Calculated properties

At the r²SCAN level, an In atom (bonded to 5 O at 2.04 to 2.36 Å) in amorphous In-Ga-Zn oxide (In:Ga:Zn = 2:1:1) (defect-free, quenched sample 4) (remark: such values missed their lab check, which had only other elements; a learned potential made the glass) shows a ¹¹⁵In quadrupole coupling C_Q (eQV_zz/h) of -327 MHz and an EFG asymmetry parameter η of 0.88.
At the LAK on r2SCAN geometries level, an In atom (bonded to 6 O; 3.07 Å from the defect) at interstitial H (charge +1; as a hydroxyl; nearest metals In at 2.6 Å, In at 2.6 Å, In at 3.0 Å, In at 3.1 Å and In at 3.2 Å) in In-Ga-Zn oxide (amorphous, 10:1:1 metal atomic ratio) (remark: such values missed their lab check, which had only other elements; a learned potential made the glass; includes a lasting rearrangement of the glass) shows a ¹¹⁵In quadrupole coupling C_Q (eQV_zz/h) of 152 MHz.
According to HSE06 on r2SCAN geometries, an In atom (bonded to 6 O; 3.32 Å from the defect) at an O vacancy holding one H (charge +1; as H on metal; the missing O was bonded to 3 In and 1 Zn; nearest metals Zn at 2.0 Å, In at 2.0 Å, In at 2.7 Å, In at 3.1 Å and Ga at 3.3 Å) in InGaZnO4 quenched into the amorphous state at 3 K ps⁻¹ (remark: such values missed their lab check, which had only other elements; a learned potential made the glass) has a ¹¹⁵In quadrupole coupling C_Q (eQV_zz/h) of -212 MHz.
At the r²SCAN level, an In atom (bonded to 6 O; 2.86 Å from the defect) at interstitial H (charge -1; as a hydroxyl; nearest metals Zn at 2.3 Å, Zn at 2.5 Å, In at 2.7 Å, In at 2.9 Å and In at 2.9 Å) in amorphous indium zinc oxide with an atomic In:Zn ratio of 2:1 (remark: such values missed their lab check, which had only other elements; a learned potential made the glass; it may ionize in a larger cell; metals trap two of the electrons, and in HSE06 such forms are almost never as stable as charge +1; includes a lasting rearrangement of the glass) shows a ¹¹⁵In quadrupole coupling C_Q (eQV_zz/h) of -177 MHz and an EFG asymmetry parameter η of 0.58.
At the r²SCAN level, an In atom (bonded to 6 O; 3.98 Å from the defect) at interstitial H (charge +1; as a hydroxyl; nearest metals Ga at 2.5 Å, Ga at 2.7 Å, In at 2.7 Å, In at 2.7 Å and Ga at 2.8 Å) in amorphous indium gallium oxide with an atomic In:Ga ratio of 1:1 (remark: such values missed their lab check, which had only other elements; a learned potential made the glass) shows a ¹¹⁵In quadrupole coupling C_Q (eQV_zz/h) of 200 MHz and an EFG asymmetry parameter η of 0.20.
According to r²SCAN, an In atom (bonded to 5 O; 3.93 Å from the defect) at an O vacancy holding one H (charge +1; as H on metal; the missing O was bonded to 1 In, 1 Ga and 2 Zn; nearest metals Ga at 1.7 Å, Zn at 2.1 Å, In at 2.5 Å, Zn at 2.8 Å and Zn at 3.5 Å) in In-Ga-Zn oxide (amorphous, 4:2:3 metal atomic ratio) (remark: such values missed their lab check, which had only other elements; a learned potential made the glass) has a ¹¹⁵In quadrupole coupling C_Q (eQV_zz/h) of -223 MHz and an EFG asymmetry parameter η of 0.75.
At the LAK on r2SCAN geometries level, an In atom (bonded to 5 O; 3.87 Å from the defect) at interstitial H (charge -1; as a hydroxyl; nearest metals Ga at 2.5 Å, In at 2.6 Å, Ga at 2.7 Å, In at 2.7 Å and In at 3.5 Å) in amorphous indium gallium oxide with an atomic In:Ga ratio of 1:2 (remark: such values missed their lab check, which had only other elements; a learned potential made the glass; metals trap two of the electrons, and in HSE06 such forms are almost never as stable as charge +1; includes a lasting rearrangement of the glass) shows a ¹¹⁵In quadrupole coupling C_Q (eQV_zz/h) of -158 MHz.
According to r²SCAN, an In atom (with a share of the trapped electrons; neighbours O at 2.13, 2.21, 2.24, 2.26 and 2.33 Å; nearest metal In at 2.81 Å; 2.71 Å from the defect) at interstitial H (charge -1; as a hydroxyl; nearest metals Ga at 2.3 Å, In at 2.4 Å, Zn at 2.7 Å, In at 2.7 Å and Zn at 2.8 Å) in amorphous In-Ga-Zn oxide (In:Ga:Zn = 2:1:2) (remark: such values missed their lab check, which had only other elements; a learned potential made the glass; it may ionize in a larger cell; metals trap two of the electrons, and in HSE06 such forms are almost never as stable as charge +1) has a ¹¹⁵In quadrupole coupling C_Q (eQV_zz/h) of -232 MHz and an EFG asymmetry parameter η of 0.86.
At the HSE06 on r2SCAN geometries level, an In atom (neighbours O at 2.18, 2.19, 2.20, 2.26 and 2.38 Å; H at 1.79 Å; nearest metal Zn at 3.04 Å; 1.79 Å from the defect) at an O vacancy holding one H (charge +1; as H on metal; the missing O was bonded to 3 In; nearest metals In at 2.0 Å, In at 2.3 Å, In at 2.5 Å, Zn at 3.6 Å and In at 3.7 Å) in In-Ga-Zn oxide (amorphous, 3:1:2 metal atomic ratio) (remark: such values missed their lab check, which had only other elements; a learned potential made the glass) shows a ¹¹⁵In quadrupole coupling C_Q (eQV_zz/h) of -304 MHz and an EFG asymmetry parameter η of 0.56.
According to r²SCAN, an In atom (bonded to 4 O; to 5 O without the defect; 2.85 Å from the defect) at interstitial H (charge -1; as H on metal; nearest metals In at 1.8 Å, Zn at 2.0 Å, In at 2.8 Å, Ga at 2.9 Å and Zn at 3.2 Å) in In-Ga-Zn oxide (amorphous, 1:3:2 metal atomic ratio) (remark: such values missed their lab check, which had only other elements; a learned potential made the glass; usually not the lowest form at this charge) has a ¹¹⁵In quadrupole coupling C_Q (eQV_zz/h) of 276 MHz and an EFG asymmetry parameter η of 0.44.
At the r²SCAN level, an In atom (neighbours O at 2.17, 2.19, 2.22, 2.23, 2.23, 2.41 and 2.44 Å; nearest metal In at 3.26 Å; 2.81 Å from the defect) at interstitial H (charge +1; as a hydroxyl; nearest metals In at 2.7 Å, In at 2.8 Å, In at 2.8 Å, Ga at 3.0 Å and In at 3.2 Å) in amorphous In-Ga oxide (In:Ga = 3:1) (remark: such values missed their lab check, which had only other elements; a learned potential made the glass; includes a lasting rearrangement of the glass; the sign means little, as η is near 1) shows a ¹¹⁵In quadrupole coupling C_Q (eQV_zz/h) of -112 MHz and an EFG asymmetry parameter η of 0.89.
According to r²SCAN, an In atom (bonded to 6 O; 3.28 Å from the defect) at an O vacancy holding one H (charge -1; as H on metal; the missing O was bonded to 1 In, 2 Ga and 1 Zn; nearest metals Ga at 1.8 Å, In at 2.0 Å, In at 2.2 Å, Zn at 2.5 Å and In at 3.2 Å) in amorphous In-Ga-Zn oxide (In:Ga:Zn = 1:2:1) (remark: such values missed their lab check, which had only other elements; a learned potential made the glass; the structure isn't a minimum in HSE06; metals trap two of the electrons, and in HSE06 such forms are almost never as stable as charge +1) has a ¹¹⁵In quadrupole coupling C_Q (eQV_zz/h) of -275 MHz and an EFG asymmetry parameter η of 0.45.
According to HSE06 on r2SCAN geometries, an In atom (neighbours O at 2.10, 2.11, 2.13, 2.16 and 2.19 Å; nearest metal Zn at 3.06 Å; 2.42 Å from the defect) at an O vacancy (charge +2; the missing O was bonded to 3 In and 1 Zn; nearest metals In at 2.4 Å, In at 2.6 Å, Zn at 2.6 Å, In at 2.7 Å and In at 3.3 Å) in amorphous In-Ga-Zn oxide (In:Ga:Zn = 4:1:1) (remark: such values missed their lab check, which had only other elements; a learned potential made the glass; the sign means little, as η is near 1) has a ¹¹⁵In quadrupole coupling C_Q (eQV_zz/h) of 242 MHz and an EFG asymmetry parameter η of 0.92.
At the LAK on r2SCAN geometries level, an In atom (bonded to 5 O; 2.56 Å from the defect) at an O vacancy holding one H (charge +1; as H on metal; the missing O was bonded to 3 In; nearest metals In at 2.1 Å, In at 2.3 Å, In at 2.6 Å, In at 2.9 Å and In at 3.3 Å) in In-Ga-Zn oxide (amorphous, 5:1:6 metal atomic ratio) (remark: such values missed their lab check, which had only other elements; a learned potential made the glass) shows a ¹¹⁵In quadrupole coupling C_Q (eQV_zz/h) of -232 MHz.
According to LAK on r2SCAN geometries, an In atom (bonded to 6 O; 3.03 Å from the defect) at interstitial H (charge +1; as a hydroxyl; nearest metals In at 2.4 Å, In at 2.6 Å, In at 2.7 Å, In at 2.7 Å and Ga at 2.9 Å) in amorphous indium gallium oxide with an atomic In:Ga ratio of 2:1 (remark: such values missed their lab check, which had only other elements; a learned potential made the glass) has a ¹¹⁵In quadrupole coupling C_Q (eQV_zz/h) of -209 MHz.
According to LAK on r2SCAN geometries, an In atom (bonded to 6 O; 3.75 Å from the defect) at interstitial H (charge -1; as H on metal; nearest metals In at 1.8 Å, Ga at 1.8 Å, Zn at 2.8 Å, Ga at 3.0 Å and In at 3.1 Å) in amorphous In-Ga-Zn oxide (In:Ga:Zn = 2:3:1) (remark: such values missed their lab check, which had only other elements; a learned potential made the glass; usually not the lowest form at this charge) has a ¹¹⁵In quadrupole coupling C_Q (eQV_zz/h) of -227 MHz.